First-principles data

Formula; Space group; Case; Theory; Remark; Mean density of states in a window of roughly ±0.2 eV centred on EF [states/eV per atom]
SrLaAu2P2; P-3m1, no. 164; -3.6% uniaxial strain along [11-20]; r²SCAN-L; -; 0.353
Sn2Si3C4Ge; P3m1, no. 156; +1% uniaxial strain along [11-20], other dimensions held; LDA+SOC; -; 0.103
Nb3Ru2Mo2; R-3m, no. 166; -; r2SCAN meta-GGA; -; 0.894
LaPtGaN; P4/nmm, no. 129; -; r²SCAN+SOC; -; 0.306
HfWPt4; Pmmm, no. 47; -; WC; -; 0.510
MoVP; P-62m, no. 189; -; vdW-DF; -; 0.805
Ca2AuZn6; P-3m1, no. 164; -; DFT (PBEsol); doubtful; 0.445
RuNiCuAl2; I4mm, no. 107; -1.2% uniaxial strain along [110]; OFR2; -; 0.434